DFT results

underdense amorphous InGaZnO4 of density 5.24 g/cm³, O atom (neighbours Ga at 1.85 Å (which has 4 O), Zn at 1.91 Å (3 O), Zn at 2.06 Å (4 O), Zn at 2.08 Å (3 O); 3.04 Å from the defect) at an O vacancy (charge 0; the missing O was bonded to 1 Ga and 3 Zn; nearest metals Ga at 1.6 Å, Zn at 1.7 Å, Zn at 2.5 Å, Zn at 2.6 Å and Zn at 3.7 Å) by HSE06 on r²SCAN geometries (remark: such values missed their lab check; a learned potential made the glass) → ¹⁷O quadrupolar coupling constant C_Q 2.52 MHz, EFG tensor asymmetry 0.77